DFT results

BaCaNb₂O₆ (space group P4/mmm, tetragonal) by GGA-PBEsol => lattice constant a 4.032 Å, lattice constant c 8.053 Å, density 5.824 g/cm³, mean distance to the nearest neighbour 2.167 Å, shortest distance from Nb to its first shell of neighbours 1.967 Å, longest distance from Nb to its first shell of neighbours 2.060 Å
SiGe (space group P3m1), +1% uniaxial strain along [1-100] by DFT-LDA => energy relative to the unstrained cell 0.936 meV/atom, uniaxial stress, positive in tension 1.540 GPa
GaInSSe, nanosheet by HSE => calculated band gap 2.21 eV
tetragonal VCeO$_{4}$ (space group I4$_{1}$/amd, No. 141), -1.6% biaxial strain in the (100) plane by GGA-PBE => largest spin moment on one atom 0.746 μB, energy relative to the unstrained cell 7.214 meV/atom, mean in-plane stress, positive in tension -4.797 GPa
SnSi$_{3}$O$_{8}$ (space group Immm, No. 71), -1% biaxial strain in the (001) plane by GGA-PBE => lattice constant a 5.631 Å, lattice constant b 6.055 Å, lattice constant c 6.348 Å, density 5.078 g/cm³, mean distance to the nearest neighbour 1.801 Å, shortest distance from O to its first shell of neighbours 1.751 Å
chalcopyrite GaAgSe$_{2}$ (space group I$\bar{4}$2d, No. 122) by PBE+D3(BJ) (remark: doubtful: it includes the strain energy of another functional's geometry) => formation energy -0.39 eV/atom [experimental value: formation enthalpy -239.4 kJ/mol (298 K, EMF)]
Nb$_{4}$TaN$_{5}$ (space group Cm, No. 8), -1.5% biaxial strain in the (001) plane by GGA-PBEsol => volume 10.4 Å³/atom
BaCaTi₂O₆ (space group Amm2, orthorhombic), +2% equibiaxial strain in (001) by GGA-PBEsol => hole mass (harmonic mean over directions) 1.323 m_e
NbCo2Al (space group P4/mmm) by MACE-MPA-0 (machine-learned potential) (remark: without LO-TO splitting) => highest zone-center phonon 318 cm-1
ZrGe$_{2}$SiO$_{8}$ (space group P3m1, No. 156) by HSE => calculated band gap 5.12 eV
BiSbSeTe$_{2}$, nanosheet by GGA-PBEsol (remark: doubtful) => electron affinity 4.56 eV
L12 Ni3Fe (space group Pm-3m) by r²SCAN (remark: doubtful: it includes the strain energy of another functional's geometry) => energy relative to the P2/m structure -72.66 meV/atom
TaGe2 (space group I4/mmm) by GGA-PBE => density of states within about 0.2 eV of the Fermi level 0.285 states/eV per atom, mean Fermi velocity 7.740 10⁵ m/s
Cd$_{5}$Se$_{4}$Te (space group I$\bar{4}$m2, No. 119) by GGA-PBEsol => elastic constant C13 44.04 GPa, elastic constant C33 60.37 GPa, elastic constant C44 20.94 GPa, Poisson's ratio (Hill average) 0.364, longitudinal speed of sound in a polycrystal 3.504 km/s, transverse speed of sound in a polycrystal 1.618 km/s
orthorhombic ZnGeN2 (space group Pna21), -1% biaxial strain in the (001) plane by HSE06@PBE => calculated smallest direct gap 3.053 eV [experimental value: unstrained ZnGeN2 (orthorhombic, Pna21): band gap 3.3 eV (direct)]
Cd2ZnS2Se (space group Imm2), -0.8% biaxial strain in the (010) plane by GGA-PBE => lowest optical phonon at the zone centre (negative if imaginary) 47.13 cm⁻¹
Bi$_{2}$ZnO$_{6}$ (space group P4$_{2}$/mnm, No. 136), +3% biaxial strain in the (001) plane by GGA-PBE => energy relative to the unstrained cell 11.06 meV/atom, mean in-plane stress, positive in tension 4.506 GPa
Ge$_{2}$Si (space group I$\bar{4}$m2, No. 119) by GFN1-xTB (tight binding) => volume 23.5 Å³/atom
GeSb$_{2}$Se$_{4}$ (space group I$\bar{4}$m2, No. 119) by GGA-PBEsol => volume 25.4 Å³/atom
Ba2RuTaO6 (space group Fm-3m) by TPSS => density of states within about 0.2 eV of the Fermi level 0.324 states/eV per atom, spin polarisation near the Fermi level -91.54 %, largest spin moment on one atom 0.750 μB
Cu$_{3}$Se$_{2}$ (space group Cmm2, No. 35), -3.6% biaxial strain in the (001) plane by r²SCAN => lattice constant a 8.636 Å, lattice constant b 8.637 Å, lattice constant c 4.533 Å, density 6.848 g/cm³, mean distance to the nearest neighbour 2.439 Å, shortest distance from Cu to its first shell of neighbours 2.429 Å [experimental value: unstrained Cu3Se2 (umangite, P-421m): density 6.604 g/cm³ (X-ray density)]
CoAg (space group P3m1), -0.5% biaxial strain in the (0001) plane by EAM (force field) => energy relative to the unstrained cell 0.579 meV/atom, mean in-plane stress, positive in tension -1.306 GPa
Mn2Pd (space group P-3m1) by SevenNet-l3i5 (machine-learned potential) => volume 11.9 Å³/atom
FeNi (space group Pm$\bar{3}$m, No. 221) by MEAM (force field) => energy relative to the P-6m2 structure 21.01 meV/atom